Simulation summary

rock-salt VC (Fm-3m) (-1.6% biaxial strain in the (001) plane) was studied in PET-MAD-S 1.6 (machine-learned potential) (remark: without LO-TO splitting), where its highest zone-center phonon equals 569 cm-1.

ZrHf4N5 (I4/mmm) (under biaxial strain of +2% in the (001) plane, other dimensions fixed) was studied in LAK, where its density of states within about 0.2 eV of the Fermi level equals 0.314 states/eV per atom.